When a NpIrSn(10-10) slab (P-62m) (slab thickness = 6.3 Å) is calculated with PBEsol, the work function Φ is 3.25 eV. When an Ag4Cu3Al(11-20) slab (R3m) (slab thickness = 7.0 Å) is calculated with LDA, the work function Φ is 4.35 eV. When a Nb4Mo3Cr(110) slab (P4/mmm) (slab thickness = 9.0 Å) is calculated with r2SCAN, the work function Φ is 4.47 eV. When a Ti4PdS8(110) slab (I-4m2) (slab thickness = 9.9 Å) is calculated with r2SCAN (remark: doubtful), the work function Φ is 5.49 eV. We ran HISS+SOC on the (110) surface of MgNi2Ga (P4/mmm) (4.1 Å film) and found that its work function Φ is 4.29 eV. We ran r2SCAN on a Sr2Ni4GeSi(10-10) slab (P-3m1) (slab thickness = 10.5 Å) and found that its work function Φ is 3.26 eV. We ran PBEsol on an Y3RhAl3Sn2(10-10) slab (P-62m) (slab thickness = 12.4 Å) and found that its work function Φ is 3.41 eV. We ran WC on a RuNi2Cu2(0001) slab (R-3m) (slab thickness = 10.2 Å) and found that its work function Φ is 4.72 eV. When a V8W(101) slab (I4/mmm) (slab thickness = 11.3 Å) is calculated with r2SCAN, the work function Φ is 3.88 eV. When a (110)-oriented slab of ScPtAgZn (approximately 9 Å thick) is calculated with LDA, the work function Φ is 4.15 eV. We ran MVS on the (100) surface of LaCu2P2 (I4/mmm) (7.7 Å film) and found that its work function Φ is 4.22 eV. When a (001)-oriented slab of Co5Ni2 (thickness ≈ 11 Å, indexed as {210} in the underlying cubic cell, Cu substituted for the outermost Co) is calculated with HISS (remark: doubtful: the run may have ended in a false, metastable or unconverged electronic or spin state), the work function Φ is 4.40 eV. When the (10-10) surface of Hf2RuAl3 (P63/mmc) (9.0 Å film) is calculated with PBEsol, the work function Φ is 3.82 eV. We ran HSE06 on the (11-20) surface of PdNiCu2 (R-3m) (3.9 Å film) (remark: doubtful) and found that its work function Φ is 4.43 eV. When a Nb2Rh2InSb(110) slab (I-42d) (slab thickness = 8.7 Å) is calculated with MGGAC, the work function Φ is 4.26 eV. We ran LDA on a (010)-oriented slab of MgCoGa2 (approximately 7 Å thick, indexed in the unit cell of the ordered structure) and found that its work function Φ is 4.46 eV. We ran PBEsol on the (10-11) surface of HfV6Sn6 (P6/mmm) (4.1 Å film) and found that its work function Φ is 4.45 eV. We ran HISS on a CaLa4Ag5(110) slab (P4/mmm) (slab thickness = 10.5 Å) and found that its work function Φ is 2.89 eV. We ran PBEsol on a Pt2AuZn6(010) slab (C2/m) (slab thickness = 3.8 Å) and found that its work function Φ is 4.20 eV. When the (110) surface of CaLaZnIn (F-43m) (8.0 Å film) is calculated with LDA, the work function Φ is 3.59 eV. We ran r2SCAN on a CaY4Rh5(110) slab (P4/mmm) (slab thickness = 9.6 Å) and found that its work function Φ is 3.53 eV. When a Nb8Ru(101) slab (I4/mmm) (slab thickness = 12.3 Å) is calculated with r2SCAN, the work function Φ is 3.62 eV. We ran r2SCAN on the (100) surface of Fe2Pd8Ag (C2/m) (13.2 Å film) and found that its work function Φ is 4.47 eV. We ran r2SCAN on a LaIr(10-10) slab (P6_3/mmc) (slab thickness = 7.7 Å) and found that its work function Φ is 2.02 eV. When an Y3Zn2Al3(110) slab (Cmcm) (slab thickness = 8.1 Å) is calculated with r2SCAN, the work function Φ is 3.28 eV. We ran LDA on the (100) surface of MgNiSi (P4/nmm) (3.8 Å film) (remark: doubtful) and found that its work function Φ is 4.46 eV. We ran optB88-vdW on the (010) surface of V3Cu (Cmmm) (9.7 Å film) and found that its work function Φ is 4.68 eV. When the (11-20) surface of ScAgGa (P63/mmc) (4.4 Å film) is calculated with HSE06 (remark: doubtful), the work function Φ is 3.99 eV. We ran SCAN+rVV10 on Te substituting for Se (next to 2 Mo and 1 Sn) in a sheet of SnMoSe4 (1 in 24) (remark: doubtful) and found that its work function Φ is 5.47 eV. When a La2ZnIn(110) slab (P4/mmm) (slab thickness = 5.3 Å) is calculated with PBEsol (remark: doubtful: the cells may differ in a second way, such as a distortion that only some of them made, so their differences needn't come from the stated change), the work function Φ is 3.00 eV. When a V8Cr(100) slab (I4/mmm) (slab thickness = 8.8 Å) is calculated with HSE06, the work function Φ is 3.68 eV. We ran r2SCAN+rVV10 on a TiAg2Al(110) slab (P4/mmm) (slab thickness = 8.4 Å) and found that its work function Φ is 4.33 eV.